F-covered Ru(10-10) at a coverage of 2.2 F atoms/nm², starting from the clean surface, 0.92 nm² supercell | RPBE//r2SCAN+rVV10 (remark: not fully relaxed; r2SCAN+rVV10 missed its lab check on level shifts; r2SCAN+rVV10's magnetism here may be an artefact) | work function: 5.18 eV | change in work function from the unmodified surface: 0.61 eV
polar Pca2₁ HfO2 containing Na on 6.25% of cation sites together with compensating O-site vacancies on 4.69% of O sites, unstressed, one Hf30Na2O61 special quasi-random structure, single-domain, long axis labelled 1, positive 3 along the polarization relative to the fluorite parent phase | r2SCAN+rVV10 (remark: functionals disagree widely) | clamped-ion piezoelectric coefficient e33: 0.45 C/m² | ionic contribution to the piezoelectric coefficient e33: -0.40 C/m²